* P-4m2 InGaSb2(100) [zincblende (110)] on F-43m AgI(110): r²SCAN+rVV10 with dielectric-dependent hybrid r²SCAN band edges (remark: not checked against measurements) E$_{v}$(InGaSb$_{2}$) - E$_{v}$(AgI) 1.60 eV, E$_{c}$(InGaSb$_{2}$) - E$_{c}$(AgI) -1.32 eV
* rhombohedral GeSb$_{2}$Te$_{4}$(0001)/rock-salt KF(100) junction: r²SCAN+rVV10 with HSE06 band edges E$_{v}$(GeSb$_{2}$Te$_{4}$) - E$_{v}$(KF) 3.45 eV